Calculated properties

When adsorbed CH2NC on Cu(111) is calculated with rev-vdW-DF2, the total net Bader charge summed over the adsorbate atoms is -0.36 e, the work function change upon adsorption at one adsorbate per 0.9 nm² is -0.70 eV and the top harmonic vibrational frequency of the adsorbed species is 3112 cm-1.
When cyclo-C(CHC)CHCHCHCHCH adsorbed on Ru(0001) is calculated with rev-vdW-DF2, the total net Bader charge summed over the adsorbate atoms is -0.85 e, the work function change upon adsorption at one adsorbate per 1.02 nm² is -1.01 eV and the top harmonic vibrational frequency of the adsorbed species is 3062 cm-1.
When adsorbed CH3C(CH3)NH2 on Rh(111) is calculated with rev-vdW-DF2, the total net Bader charge summed over the adsorbate atoms is 0.06 e, the work function change upon adsorption at one adsorbate per 1.01 nm² is -1.09 eV and the top harmonic vibrational frequency of the adsorbed species is 3401 cm-1.
When CH2C(CH)CH2 adsorbed on N-terminated ε-TaN(10-11) is calculated with rev-vdW-DF2, the total net Bader charge summed over the adsorbate atoms is -1.27 e, the work function change upon adsorption at one adsorbate per 1.12 nm² is 0.02 eV and the top harmonic vibrational frequency of the adsorbed species is 3099 cm-1.
When Si(OEt)4 adsorbed on bare monoclinic ZrO2(-111) (coverage 0.75 per nm², intact) is calculated with r²SCAN+rVV10, the q_ads (Bader, net) is 0.10 e and the adsorption-induced vacuum level shift is -0.99 eV.
When the CoCl/CoSi(100) adsorption system (Co/Si-terminated, precovered with 15.4 Si atoms nm⁻²) (supercell area of 1.56 nm²) is calculated with rev-vdW-DF2 (remark: the surface itself rearranges; the layer rearranges into a higher form than its reference, and a lower one may exist; an adsorbed state may be short-lived; the layer is metastable), the total net Bader charge summed over the adsorbate atoms is -1.00 e, the ΔWF on adsorption is 0.17 eV and the top harmonic vibrational frequency of the adsorbed species is 239 cm-1.
We ran r²SCAN+rVV10 on OH adsorbed on α-cristobalite SiO2(101) with 2.4 OSiMe3 and 2.4 OH per nm² (molecular adsorption, coverage 0.61 nm⁻²) (remark: one of several forms of this termination; at best metastable, as a reacted form is lower in r2SCAN+rVV10) and found that its q_ads (Bader, net) is -0.03 e, its adsorption-induced vacuum level shift is 0.05 eV and its unsigned net spin moment of the adsorbate by Hirshfeld population analysis is 0.94 μB.
When SiMe3(NMe2) adsorbed on bare hexagonal La2O3(0001) (molecular adsorption, coverage 0.83 nm⁻²) is calculated with r²SCAN+rVV10, the q_ads (Bader, net) is -0.02 e and the adsorption-induced vacuum level shift is -0.46 eV.
When CO on unpassivated, bare Ni(111) (molecular adsorption, coverage 1.20 nm⁻²) is calculated with r²SCAN+rVV10, the q_ads (Bader, net) is -0.42 e, the adsorbate-induced work-function shift, Δφ is 0.39 eV and the unsigned net spin moment of the adsorbate by Hirshfeld population analysis is 0.10 μB.
When atomic H adsorbed on Al-terminated θ-CuAl2(001) precovered with 15.7 Al per nm² (supercell area of 1.46 nm²) is calculated with rev-vdW-DF2, the total net Bader charge summed over the adsorbate atoms is -0.68 e, the ΔWF on adsorption is 0.17 eV and the top harmonic vibrational frequency of the adsorbed species is 1763 cm-1.
When Ru(EtCp)2 adsorbed on bare W(110) (molecular adsorption, coverage 0.88 nm⁻²) is calculated with r²SCAN+rVV10 (remark: partly dissociated, with a bond stretched by over 18%), the q_ads (Bader, net) is -1.74 e and the adsorbate-induced work-function shift, Δφ is -1.71 eV.
When NH2 on a-HfO2 with 6.7 F per nm² (molecular adsorption, coverage 0.84 nm⁻²) is calculated with r²SCAN+rVV10 (remark: one small patch, and a learned potential made the glass; the surface is metastable, as it has a lower form; a bond of the surface opens), the q_ads (Bader, net) is 0.09 e, the adsorption-induced vacuum level shift is -0.65 eV and the unsigned net spin moment of the adsorbate by Hirshfeld population analysis is 0.94 μB.
We ran r²SCAN+rVV10 on the β-Si3N4(0001) surface bearing 6.0 NH2 and 6.0 NH per nm², with adsorbed SiH2I2 (molecular adsorption, coverage 0.67 nm⁻²) and found that its q_ads (Bader, net) is -0.04 e and its adsorption-induced vacuum level shift is 1.62 eV.
When the NF3 adsorption complex on fully NH-terminated TiN(111), the NH sitting in the following N layer positions (molecular adsorption, coverage 1.08 nm⁻²) is calculated with r²SCAN+rVV10 (remark: an idealized termination; at best metastable, as a reacted form is lower in r2SCAN+rVV10), the q_ads (Bader, net) is -0.02 e and the adsorbate-induced work-function shift, Δφ is -0.10 eV.
We ran r²SCAN+rVV10 on Me2AlCl on H-terminated Si(110) (one H per top-layer Si atom) (molecular adsorption, coverage 0.80 nm⁻²) and found that its q_ads (Bader, net) is 0.00 e and its adsorption-induced vacuum level shift is 0.35 eV.
We ran rev-vdW-DF2 on PH2 adsorbed on the Al/Rh termination of RhAl(110) and found that its total net Bader charge summed over the adsorbate atoms is -0.08 e, its work function change upon adsorption at one adsorbate per 1.01 nm² is -0.24 eV and its top harmonic vibrational frequency of the adsorbed species is 2286 cm-1.